[LDA] polar orthorhombic (Pca21) HfO2, (011) film at -2% biaxial strain, uniform polarization reversal through the tetragonal structure (remark: not checked against measurements): switching barrier = 69.0 meV per formula unit, spontaneous polarization (half the charge switched along c) = 60.5 μC/cm²